Simulation summary

| crystal | symmetry | system | functional | result |
|---|---|---|---|---|
| tin silicide Sn7Si9 | Cm | As dopant on a Si site (As_Si) (site 3 of 9), 1 in 27 | PBEsol | unit cell dimension a 7.240 Å; unit-cell edge length b 4.187 Å; c-axis length 27.54 Å; average bond length at the dopant site (4 nearest neighbors) 2.603 Å; volumetric strain based on volume per atom 0.152 % |
| potassium hafnium sulfide KHfS2 | R-3m | - | r2SCAN | unit cell dimension a 3.699 Å; c-axis length 22.16 Å; D_calc 5.346 g cm⁻³; average nearest-neighbour interatomic distance 2.714 Å; average distance from Hf to its 6 nearest neighbors 2.590 Å |
| PtTeSe4 | P-1 | - | rVV10 | unit cell dimension a 3.887 Å; unit-cell edge length b 6.253 Å; c-axis length 6.799 Å; D_calc 6.889 g cm⁻³; average nearest-neighbour interatomic distance 2.630 Å; average interlayer spacing 5.823 Å |
| potassium cyanide | Pmmn | S dopant on a N site (S_N), 1 in 8 | HSE06 | unit cell dimension a 4.305 Å; unit-cell edge length b 6.222 Å; c-axis length 5.381 Å; mean nearest-neighbor distance d_NN of the dopant site 1.598 Å; volumetric strain based on volume per atom 3.837 % |